With HSE06, we obtain for a free-standing 2D crystal of Hf$_3$TiS$_8$ (-1.5% biaxial strain in its plane) a mean distance to the nearest neighbour of 2.481 Å, a height between the outermost atoms of 2.986 Å, a shortest distance from S to its first shell of neighbours of 2.414 Å and a longest distance from S to its first shell of neighbours of 2.545 Å.